First-principles data

Compound	Case	Method	Remark	IAO partial charge on C in the ground state [e]
N-incorporated SiO2 on the polar surfaces of 4H-SiC	C atom (bonded to 3 Si at 1.79 to 1.83 Å; 0.0 Å from the defect's centre; 0.9 Å into the 4H-SiC from the interface at the C face (000-1) of 4H-SiC) at a C dangling bond (backed by three Si) (charge -1; 0.9 Å into the 4H-SiC from the interface at the C face (000-1) of 4H-SiC) in a stack	HSE06 hybrid DFT	one small model of the interface	-1.19